{"formula": "Zr4N3", "sg": "I4/mmm", "case": "neutral O interstitial, 35-atom cell", "xc": "DFT-r2SCAN", "DOS within ~0.4 eV of E_F [states/eV per atom]": 0.417}
{"formula": "CuNiO2", "sg": "I4122", "xc": "RPA@r2SCAN", "enthalpy of formation [eV/atom]": -0.82}
{"formula": "LaCuS2", "sg": "P3m1", "case": "(11-20) surface, 8.1 Å film", "xc": "DFT-HSE06", "theoretical band gap [eV]": 2.71}
{"formula": "SrAuZn3", "sg": "I4mm", "case": "V_{Au} (q = 0), 25-atom supercell", "xc": "DFT-PBEsol", "DOS within ~0.4 eV of E_F [states/eV per atom]": 0.492}
{"formula": "BiSbS2I2", "sg": "Pmn21", "xc": "rev-vdW-DF2", "enthalpy of formation [eV/atom]": -0.60}
{"formula": "Sc3Hf", "sg": "Pmmn", "xc": "MACE-MPA-0 (machine-learned potential)", "enthalpy of formation [eV/atom]": 0.01}
{"formula": "Sc2Au3In", "sg": "P-3m1", "case": "In_{Sc} (q = 0) (next to 8 Au, 3 In and 3 Sc), 36-atom supercell", "xc": "DFT-r2SCAN", "average outward displacement of the defect's nearest neighbors [Å]": 0.052, "maximum atomic displacement in the host lattice [Å]": 0.635}
{"formula": "CaPdBi", "sg": "Pnma", "case": "(100) surface, 3.7 Å film", "xc": "DFT-PBEsol", "E_vac − E_F [eV]": 3.50}